Simulation summary

crystal, symmetry, case, method, remark, result
non-crystalline InGaZnO₄, -, "H atom (neighbours In at 1.89 Å (which has 5 O), In at 1.90 Å (5 O); nearest O at 2.68 and 2.73 Å) at interstitial H (charge -1; as H on metal; nearest metals In at 1.9 Å, In at 1.9 Å, Ga at 2.8 Å, Ga at 2.8 Å and Zn at 3.2 Å)", HSE06 on r2SCAN geometries, "such values missed their lab check, which had only other elements; a learned potential made the glass; usually not the lowest form at this charge; includes a lasting rearrangement of the glass", ²H NMR quadrupolar coupling parameter C_Q 0.071 MHz; quadrupolar asymmetry parameter ηQ 0.14
OH-terminated amorphous Al₂O₃ (7.2 OH nm⁻²), -, "reaction benzaldehyde → benzaldehyde* (bound by its C and its O), at a gas pressure of 10 Pa, in a 1.11 nm² simulation cell", transition-state theory on r2SCAN+rVV10, this method missed its lab check on sticking probabilities; one patch of a glass that a learned potential made; the slab has a lower form; with estimated vibrations, base-10 logarithm of the Arrhenius A factor for reaction from the adsorbed precursor state in s⁻¹ at 250 °C 11.3; log10(k/s⁻¹) from the adsorbed state at 250 °C 1.7
TaRuB, #51, "r2SCAN-relaxed structure, b < c < a", DFT (PBEsol), -, mean Fermi velocity vF 3.53 ×10⁵ m/s
clean NiSi(010) surface (indexed in Pnma with b as the shortest axis), -, "surface Ni atom (bonded to 5 Si, and to Ga of the adsorbate; 0.1 Å below the adsorbate-free surface's top heavy atom) beside intact adsorbed GaEt3, adsorbed at a surface density of 0.89 × 10¹⁴ per cm²", r2SCAN on r2SCAN+rVV10 geometries, "the thin slab distorts; the surface is metastable, as it has a lower form; partly dissociated, with a bond stretched by over 18%; at best metastable, as a reacted form is lower", Bader effective charge of nickel in the ground state -0.41 e; q_Bader(Ni) with the core hole (hole charge included) -0.04 e
adsorbate-free Ru (0001) facet, -, "surface Ru atom (bonded to 9 Ru, and to O and C of the adsorbate; level with the adsorbate-free surface's top heavy atom; one of 2 alike) beside intact adsorbed CO2, adsorbed at a surface density of 0.99 × 10¹⁴ per cm²", RPBE ΔSCF on r2SCAN+rVV10 geometries, -, "binding energy of the Ru 3d5/2 photoemission line (zero at the Fermi level, calibrated using one measured line) 279.88 eV; EB(Ru 3d5/2) − EB(substrate Ru 3d5/2) -0.11 eV"
amorphous SiO₂ with a free OH density of 1.4 nm⁻², -, "etch step (*O)3SiF + HF(g) → (*O)2SiF2 + *OH (HF breaking the Si-O back bond, with a neighbouring group of the surface as the proton's relay), Si site with initial bond lengths Si-F 1.58 Å and Si-O 1.62, 1.64, 1.66 Å, breaking the 1.62 Å bond, 1.45 nm² cell", HSE06-D3(BJ)//r2SCAN+rVV10 with a ωB97M-V cluster correction, "r2SCAN+rVV10 missed its lab check on barriers; one patch of a glass that a learned potential made; one site of one small amorphous model; the surface is metastable, as it has a lower form", "E_act (adsorbed reactants → TS) 1.66 eV; transition-state energy minus the sum of the isolated reactant energies 1.28 eV; Ea,rev 2.49 eV"
otherwise unpassivated Si(001)-(2×1), -, "reaction Cl* + H* → HCl(g) (recombinative desorption) at neighbouring atoms of two dimers in one row (Si-Cl and C-H), slab model with a 2.36 nm² lateral cell", transition-state theory on RPBE//r2SCAN+rVV10, "r2SCAN+rVV10 missed its lab check on barriers; a higher saddle may lie on the way; a state with two lone dangling bonds may have a lower, spin-polarized form; other bonds change too; the products lie above the transition state; the surface rearranged as it relaxed", log10 of the rate constant in s⁻¹ at 400 °C -2.7; log10 of the rate constant in s⁻¹ at 600 °C 1.2; log10 of the rate constant in s⁻¹ at 800 °C 3.6; log10 of the rate constant in s⁻¹ at 1000 °C 5.3
Ge, #227, "stretched along [100] with all other stress components relaxed to a constant 2 GPa hydrostatic tension, stress and strain in excess of their hydrostatic values", HSE06 on r2SCAN geometries, "not checked against measurements; a rough estimate, from a coarse k-mesh", "ideal strength in tension, estimated at the strain where the r2SCAN stress peaks 16.5 GPa"
atomic Cl adsorbed on bare monoclinic WO₃(001), -, adsorbate surface density 0.92 × 10¹⁸ m⁻², RPBE-D3//r2SCAN+rVV10, not checked against measurements, ΔE_ads (negative means binding) -0.36 eV; E(adsorbate/surface) − E(surface) − ½E(Cl₂) 0.93 eV
one Fe atom on free-standing graphene with a divacancy, -, -, RPBE on r2SCAN+rVV10 geometries, the same calculation in r2SCAN+rVV10 missed its lab check, E_sheet + E_free atom − E_sheet+atom at the most stable site 4.67 eV; lowest-energy-site energy with respect to an adatom on the pristine monolayer -4.69 eV
"Si(100)-(2×1) with two H per dimer, one on each dimer atom", -, "reaction Si-H* + TiI4 → Si-TiI3* + HI, 1.18 nm² of surface per supercell", HSE06-D3(BJ)//r2SCAN+rVV10, not checked against measurements, ΔE_rxn (separated reactants → adsorbed products) 0.19 eV; reaction energy between isolated reactants and isolated products 0.60 eV; ΔE_des (gaseous product) 0.41 eV
gas-phase reaction MoCl5 + H2O → MoCl4(OH) + HCl, -, -, CCSD(T)//PBE0-D3(BJ), not checked against measurements; the barrier from the reactants' complex may be much higher, "enthalpy of activation at 298 K (one step, relative to separated reactants) 18.8 kJ/mol"
cleavage of the V(NH₂)₂–NH₂ bond in gas-phase V(NH₂)₃, -, -, CCSD(T)//ωB97X-D3(BJ), not checked against measurements, bond dissociation energy (BDE) at 0 K 3.57 eV
Pca21-phase ZrO₂ doped with 6.25% Gd and 3.12% Ce (cation-site basis) and containing 1.56% compensating O vacancies (O-site basis), -, "unstressed, one Zr₂₉Gd₂CeO₆₃ SQS, uniform polarization inversion, polar → tetragonal → reversed polar", DFT-LDA, the same calculation in r2SCAN+rVV10 missed its lab check; real films switch at far lower fields, "intrinsic coercive field from the maximum slope of the switching path, forward 8.1 MV/cm; intrinsic coercive field from the maximum slope of the switching path, backward 7.8 MV/cm"
isolated N⁰–Na⁰ atom pair, -, most stable electronic state found, scalar-relativistic r2SCAN, -, HOMO eigenvalue at an interatomic distance of 0.3 Å -5.54 eV; HOMO eigenvalue at an interatomic distance of 0.35 Å -5.30 eV; HOMO eigenvalue at an interatomic distance of 0.4 Å -4.90 eV; HOMO eigenvalue at an interatomic distance of 0.45 Å -4.03 eV; HOMO eigenvalue at an interatomic distance of 0.5 Å -3.99 eV; HOMO eigenvalue at an interatomic distance of 0.6 Å -4.07 eV
initially clean Cu(111) surface with Cl at a coverage of 1.5 × 10¹⁴ cm⁻², -, "recoil ejection of CuCl from the surface, kick along the outward normal to the group CuCl as a whole with ligands that it shared with its neighbours, which has 9 Cu-Cu and 2 Cl-Cu bonds to the surface and whose Cu lies 1.84 Å below the highest atom, 0.66 nm² cell at 0 K", DFT (r2SCAN), this method missed its lab check on differences between elements' cohesive energies, unrelaxed removal energy of neutral CuCl (all atoms fixed) 4.90 eV
gaseous SnCl4(NMe3), -, -, PBE0-D3(BJ), -, "molecular dipole 6.89 D; HOMO energy, E_HOMO -8.45 eV; calculated HOMO–LUMO gap 5.83 eV; vibrational zero-point energy 339.1 kJ/mol; standard molar entropy at 298 K 479 J/(mol K); ω of the strongest IR band (harmonic) 369 cm^-1"
a-InGaZnO (In:Ga:Zn = 1:4:1), -, "O atom (bonded to 2 Ga and 1 Zn; to 1 In, 2 Ga and 1 Zn without the defect; 3.05 Å from the defect) at interstitial H (charge -1; as a hydroxyl; nearest metals Ga at 2.6 Å, In at 2.7 Å, In at 2.8 Å, In at 2.9 Å and Zn at 2.9 Å)", HSE06 on r2SCAN geometries, "such values missed their lab check; a learned potential made the glass; metals trap two of the electrons, and in HSE06 such forms are almost never as stable as charge +1; includes a lasting rearrangement of the glass", ¹⁷O quadrupolar coupling constant C_Q 4.39 MHz
β-Si3N4, P63/m, "interstitial Fe, charge +1, 3 unpaired electrons, no free-carrier scattering, 1e20 defects/cm³, 300 K, relaxation-time approximation", HSE06 (partly with r2SCAN force constants) + T-matrix and Boltzmann transport, the same calculation in r2SCAN missed its lab check on dopants that give free carriers; the defect's scattering is probably a little low; leaves out scattering by the defect's spin or reorientation; this method makes the pure crystal's conductivity far too high, cut-off frequency below which phonon modes account for 50% of the lattice heat conduction 6.2 THz; phonon MFP at 50% thermal conductivity accumulation 120 nm
CH₃COOH(aq) + Si(OH)₃(NHSiH₃)(aq) → Si(OH)₃(OC(O)(CH₃))(aq) + SiH₃(NH₂)(aq), -, "undissociated solutes at 1 mol L⁻¹ in pure water, no explicit solvent molecules", PBE0-D3(BJ)/SMD//B3LYP-D4, checked against only a few measurements, ΔG at 25 °C -10.3 kJ/mol
ScAl, #221, "one H atom captured by the Sc monovacancy, H coordination: 2 Al + 3 Sc, incl. E_f of the Sc vacancy, μ_H from H₂(g), μ_Sc from elemental Sc", DFT (r2SCAN), not checked against measurements, heat of solution without zero-point correction 1.39 eV; zero-point-corrected energy of solution ΔE_sol 1.42 eV
the gas-phase dissociation EtCpH → C7H9 (SMILES C[CH]C1=CC=CC1) + H, -, parent molecule: 1-ethylcyclopentadiene, CCSD(T)//ωB97X-D3(BJ), not checked against measurements, bond dissociation energy (BDE) at 0 K 3.39 eV
β-Ga₂O₃, -, "oxygen divacancy (VO–VO), 3-fold Ga-coordinated O site (mean distance 1.91 Å) and 3-fold Ga-coordinated O site (mean distance 1.87 Å), total magnetic moment 1 μB for q = +1 and 0 μB for q = 0, metastable configuration for q = 0", DFT (r2SCAN), one charge is never the lowest (negative U), ΔQ (+1/0) 3.90 amu^½ Å; largest atomic displacement between the +1 and 0 charge states 0.30 Å
4-layer stack of BN in Ab Bc Ca Ab stacking, -, "sites labeled bottom to top, uppercase for anions and lowercase for cations", rev-vdW-DF2 with spin-orbit coupling, not checked against measurements, avg. ESP at layer 2 atoms minus avg. ESP at layer 1 atoms (bottom-up numbering) 162.6 mV; avg. ESP at layer 3 atoms minus avg. ESP at layer 2 atoms (bottom-up numbering) 141.3 mV; avg. ESP at layer 4 atoms minus avg. ESP at layer 3 atoms (bottom-up numbering) 108.0 mV